Calculations on pyrochlore In2Ge2O7 with PBE+D3(BJ) yield a calculated minimum direct energy gap of 1.506 eV. As measured, In2Ge2O7 (C2/m) has a band gap of 4.43 eV.
With GGA-PBEsol, we obtain for TaCrO4 (#109) (+2.4% equibiaxial strain in (110), other strain components zero) a mh* (harmonic average over directions) of 1.935 m_e, a largest atomic spin magnetic moment of 2.788 Bohr magnetons, a strain energy of 18.31 meV atom⁻¹ and an average in-plane stress (σxx + σyy)/2 (tensile > 0) of 11.31 GPa.
With PET-OMAD-S+D3(BJ) (machine-learned potential), we obtain for In3GaTe4 (P3m1) (-2% biaxial strain in the (0001) plane) a V/N of 30.5 A^3/atom.
With PW91, we obtain for ZnO (under uniaxial strain of +1% in the [1-100] direction) a mh* (harmonic average over directions) of 0.481 m_e, a strain energy of 0.346 meV atom⁻¹ and a uniaxial stress (tension positive) of 0.858 GPa. Experiment gives unstrained ZnO (wurtzite, P63mc) a hole mass of 0.59 m_e.
Calculations on CdTi2 (#139) with r²SCAN yield a density of electronic states g(E) within roughly 0.2 eV on either side of the Fermi level of 0.569 states/eV per atom.
Calculations on CdTiO2S (P4/mmm) with MACE-MPA-0 (machine-learned potential) yield a V/N of 14.9 A^3/atom.
Calculations on Co2IrSi6 (#164) with MACE-MPA-0 (machine-learned potential) yield a formation energy from the elements of -0.48 eV atom⁻¹.
With LDA, we obtain for In3AlPSb3 (#160) a formation energy from the elements of -0.11 eV atom⁻¹.